Calculated properties

A surface Ru atom (bonded to 9 Ru, and to Al of the adsorbate; level with the adsorbate-free surface's top heavy atom; one of 3 alike) beside the adsorbed product of the step AlMe2* → AlMe* + Me* (earlier: AlMe3 monomer dissociates at its bond to Me) on pristine ruthenium (0001) substrate (coverage 0.99 per nm²) was studied in r²SCAN on r²SCAN+rVV10 geometries (remark: one Me had left the Al atom beforehand, which the equation doesn't show; the product may have lower forms), where its Ru Bader charge (ground state) equals -0.44 e, its Bader charge of Ru with the core hole (hole charge included) equals -0.66 e and its max–min spread in initial-state Ru 3d5/2 chemical shifts among like atoms equals 0.07 eV.